First-principles data

Compound; Space group; System; Functional; Result
BaCuTeF; P4/nmm; (100) facet, terminated by BaCuTeF over BaCuTeF; r2SCAN; calculated band gap at the surface 1.23 eV
barium diselenide; C2/c; (20-1) facet, terminated by Se over Ba, from the bulk band edges; HSE06; ionization potential 4.5 eV
CuAlBr4; P-42c; interstitial H, in the growth that favours it most; r2SCAN+rVV10 with HSE06 band edges; "energy of formation for net charge +1 with the electron chemical potential at the VBM 0.96 eV; energy of formation for net charge 0 with the electron chemical potential at the VBM 2.00 eV; energy of formation for net charge -1 with the electron chemical potential at the VBM 3.89 eV"
Ba2InIrO6; C2/m; (100) facet, terminated by BaO (out of Ba2InIrO) over 2 O, BaInIr (out of Ba2InIrO) and O; r2SCAN; isotropic part of the surface stress tensor (positive for tension) 0.6 N/m